Computed values

We ran HSE06-D3(BJ)//r2SCAN+rVV10 on the etch step (*O)2Si(OH)2 + H2O(g) + NH3(g) → (*O)Si(OH)3 + *OH + NH3(g) (H2O breaking the Si-O back bond, with NH3 as the proton's relay; once the site has reacted with 1 H2O) on α-cristobalite SiO2(101) with 4.9 single silanols per nm² (1.63 nm² cell) (remark: r2SCAN+rVV10 missed its lab check on barriers; a higher saddle may lie on the way; the saddle covers only a later part of the step) and found that its energy barrier from the adsorbed reactants to the transition state is 1.02 eV and its E(TS) − E(separated reactants) is -0.31 eV.